Computed values

According to r²SCAN, Sc3Ni2Ir (P-3m1) has a net spin moment of 0.02 μ_B/atom.
According to r2SCAN+rVV10, C5H11Cl2O3V (P-1) has a main component V_zz of the EFG tensor at V of 7.35 ×10²¹ V/m², an EFG asymmetry (V) of 0.91, an absolute value of the nuclear quadrupole coupling constant of vanadium of 9.24 MHz and a position of the highest-frequency peak in the vanadium NQR spectrum of 1.80 MHz.
At the r²SCAN level, Bi1 Rh1 Sc1 (F-43m) (remark: metallic, and in good metals electrons carry most of the heat) shows a bulk/shear modulus ratio of 2.91, a P-wave velocity V_P of 4.21 km s⁻¹, a transverse elastic wave velocity v_t of 2.04 km s⁻¹, an average speed of sound of 2.30 km s⁻¹, a Debye temperature T_D of 244 K and a minimum phonon thermal conductivity of 0.59 W/mK.
At the r²SCAN level, Hf2 Rh1 Zn1 (P4/mmm) shows a Fermi-level DOS including spin-orbit effects of 0.59 per eV per atom and an E_coh (SOC) of 5.23 eV/atom.
According to r²SCAN, Ca1 Cu1 Ga1 (Imm2) has a resistivity–mean free path product along the worst axis of 28.8 ×10⁻¹⁶ Ω m².
At the r²SCAN level, As1 Na1 O5 Th1 (C2/c) shows an energy above hull (E_hull) of 90 meV/atom, a cohesive energy E_c of 5.55 eV/atom, a crystallographic density D_x of 5.04 g/cm^3 and a ΔH_f (incl. SOC) of -2.540 eV/atom.
At the r²SCAN level, In3 Sn3 Y2 (Pmmm) shows a compression modulus of 62 GPa.
At the r²SCAN level, AgAu3Ga (P21/m) shows an absorptive part of the interband relative permittivity at 0.5 eV of 92, an absorptive part of the interband relative permittivity at 0.75 eV of 54, an absorptive part of the interband relative permittivity at 1 eV of 34, an absorptive part of the interband relative permittivity at 1.25 eV of 21, an absorptive part of the interband relative permittivity at 1.5 eV of 19 and an absorptive part of the interband relative permittivity at 2 eV of 13.